DFT results

Formula & System & Method & Remark & d$_{min}$(Ti–N) [Å] & d$_{max}$(Ti–N) [Å] & Titanium–fluorine bond distance to the adsorbate [Å] \\
\hline
clean TiN(100) & surface Ti atom (bonded to 5 N, and to F of the adsorbate; 0.1 Å below the adsorbate-free surface's top heavy atom) beside reacted hexafluoroacetylacetone (enol) (split into C5H2F5O2 (on Ti) and F (on Ti)), coverage 0.86 per nm² & r2SCAN+rVV10 & other products may be lower & 2.03 & 2.12 & 2.38 \\